Calculated properties

[HSE06] dolomite calcium magnesium carbonate (R-3): calculated smallest direct band-gap energy E_g,dir = 7.68 eV
[r2SCAN+U+rVV10] CuPdO2 (P42/mmc): shear modulus of elasticity = 27.2 GPa, Young's modulus E = 77.6 GPa
[r2SCAN] LiLa2Rh4As3 (P-4m2), (111) surface: specific surface energy = 1.14 J m⁻²
[r2SCAN] Pd3B2 (Pmn21): average volume per atom = 12.2 Å^3/atom
[r2SCAN+rVV10] YRu2O5 (Pnma), no spin: crystallographic density D_x = 7.12 g/cm³, crystal binding energy relative to isolated atoms = 6.02 eV/atom, DOS at the Fermi level = 0.304 per eV per atom
[r2SCAN+rVV10] ZrO(NO3)2 (zirconium(IV) oxynitrate) (C2/c): formation energy from the elements = -1.27 eV/atom
[r2SCAN] PdAgGa2 (P42/mnm): average volume per atom = 17.8 Å^3/atom
[r2SCAN] HfAlC (P1): magnetic moment = 0.00 μB/atom
[r2SCAN+rVV10] TeS2 (tellurium disulfide) (P21/c), no spin: calculated energy band gap = 1.42 eV
[r2SCAN] K2Na3B3 (P4mm): average volume per atom = 32.3 Å^3/atom
[HSEsol] NaBaAs (P63/mmc): calculated smallest direct band-gap energy E_g,dir = 1.30 eV, bandgap calculated with spin–orbit coupling (SOC) = 1.01 eV, crystallographic density D_x = 4.44 g/cm³, E_hull (compound itself excluded from the hull) = 56 meV per atom
[HSE06] FeMoO4F (C2/c): calculated smallest direct band-gap energy E_g,dir = 3.87 eV, bandgap calculated with spin–orbit coupling (SOC) = 3.83 eV
[PBEsol] NiPdAu3 (Cm): formation energy from the elements = 0.01 eV/atom
[r2SCANh] RhSbO4 (I41md): formation energy from the elements = -1.34 eV/atom
[r2SCAN+rVV10] In12P10S3 (R3): average volume per atom = 25.7 Å^3/atom
[r2SCAN] Ti7Ge (C2/m), no spin: average volume per atom = 16.7 Å^3/atom